Computed values

Au2AgMg5 [Pbam, orthorhombic]
functional: r2SCAN
permittivity at 633 nm (ε1): -22
permittivity at 633 nm (ε2): 10

AgPt2Mg3Y3 [P-62m, hexagonal]
functional: r2SCAN
permittivity at 633 nm (ε1): -5.5
permittivity at 633 nm (ε2): 21

GaTi4AsN2 [P-6m2, hexagonal]
functional: r2SCAN
permittivity at 633 nm (ε1): 5.1
permittivity at 633 nm (ε2): 23

CuHf4C2 [Cmcm, orthorhombic]
functional: r2SCAN
permittivity at 633 nm (ε1): 0.23
permittivity at 633 nm (ε2): 13

ordered NiRhGe0.5Si0.5 [P4mm, tetragonal]
functional: r2SCAN
permittivity at 633 nm (ε1): 4.2
permittivity at 633 nm (ε2): 19

La4Sb2PS [P2/m, monoclinic]
functional: r2SCAN+rVV10
permittivity at 633 nm (ε1): 7.7
permittivity at 633 nm (ε2): 7.4

Al2Ga3Ca2 [C2/m, monoclinic]
functional: r2SCAN
permittivity at 633 nm (ε1): -0.51
permittivity at 633 nm (ε2): 27

Ir2Ni3B2 [C2/m, monoclinic]
functional: r2SCAN
permittivity at 633 nm (ε1): -5.9
permittivity at 633 nm (ε2): 18

Zn2Ru2LaB [P4/mmm, tetragonal]
functional: r2SCAN
permittivity at 633 nm (ε1): 4.6
permittivity at 633 nm (ε2): 17

Ca8AgGa2 [C2/m]
functional: r2SCAN
permittivity at 633 nm (ε1): -5.1
permittivity at 633 nm (ε2): 11

Co3Ni [P4/mmm]
functional: r2SCAN
permittivity at 633 nm (ε1): -11
permittivity at 633 nm (ε2): 19

Ga6RuMg2 [P-3m1, trigonal]
functional: r2SCAN
permittivity at 633 nm (ε1): -1.4
permittivity at 633 nm (ε2): 24

ZnRu4Zr3 [P4/mmm, tetragonal]
functional: r2SCAN
permittivity at 633 nm (ε1): 7.6
permittivity at 633 nm (ε2): 23

AuAgSr2Sb2 [P-6m2, hexagonal]
functional: r2SCAN+rVV10
permittivity at 633 nm (ε1): 27
permittivity at 633 nm (ε2): 13

CsCl-type uranium monobismuthide
functional: r2SCAN+rVV10
permittivity at 633 nm (ε1): 11
permittivity at 633 nm (ε2): 21

ZnHf2 [I4/mcm, tetragonal]
functional: r2SCAN
permittivity at 633 nm (ε1): -1.9
permittivity at 633 nm (ε2): 22

Ta2ZrN [P4/nmm, tetragonal]
functional: r2SCAN
permittivity at 633 nm (ε1): -6.9
permittivity at 633 nm (ε2): 15

Al2Zn3Ag [Pmc21, orthorhombic]
functional: r2SCAN
permittivity at 633 nm (ε1): -38
permittivity at 633 nm (ε2): 38

Ga3Zn2Sr3 [Cmcm, orthorhombic]
functional: r2SCAN
permittivity at 633 nm (ε1): -4.3
permittivity at 633 nm (ε2): 18

RuNbTi [Cmcm, orthorhombic]
functional: r2SCAN
permittivity at 633 nm (ε1): 10
permittivity at 633 nm (ε2): 38

IrMn2Si [I-4m2, tetragonal]
functional: r2SCAN
permittivity at 633 nm (ε1): 11
permittivity at 633 nm (ε2): 23

AuSb3 [Cmmm]
functional: r2SCAN+rVV10
permittivity at 633 nm (ε1): -39
permittivity at 633 nm (ε2): 15

Sn3Ni12Sb [P4/mmm, tetragonal]
functional: r2SCAN
permittivity at 633 nm (ε1): -13
permittivity at 633 nm (ε2): 20

Al3CuCa2 [P63/mmc, hexagonal]
functional: r2SCAN
permittivity at 633 nm (ε1): 0.99
permittivity at 633 nm (ε2): 16